We ran RPBE//r2SCAN+rVV10 on the ligand transfer F* + HBr → Br* + HF, which hands Br to a top Si atom (originally bonded to 3 O and 1 F) on amorphous SiO2 with 4.1×10¹⁴ F atoms/cm² (1.45 nm² cell) (remark: r2SCAN+rVV10 missed its lab check on barriers; one patch of a glass that a learned potential made; the surface is metastable, as it has a lower form) and found that its Ea from the adsorbed state is 1.64 eV, its ETS relative to the separated reactants is 1.88 eV, its energy barrier of the back reaction from the adsorbed products is 1.26 eV and its overall barrier including desorption (largest rise from any state to a later one) is 1.88 eV.